Simulation summary

Formula; Case; Theory; Remark; ΔE relative to the polar Pca2_1 film [meV per formula unit]
polar o-HfO₂ with 6.25% of the cations replaced by Er and 1.56% of the O sites left vacant as compensation; on a (001) polar-phase template at +2% epitaxial strain, in its own energetically favored orientation, one Hf₃₀Er₂O₆₃ quasirandom configuration; DFT-LDA; not checked against measurements; -14.4